Computed values

PBE predicts that tetragonal Ti₂ZrSr₃O₉ in P4/mmm has a volume of 13 Å³ per atom.
PBE gives CuIn2Al3O8 in Cm (+1.6% biaxial strain in the (001) plane) a volume of 12 Å³ per atom.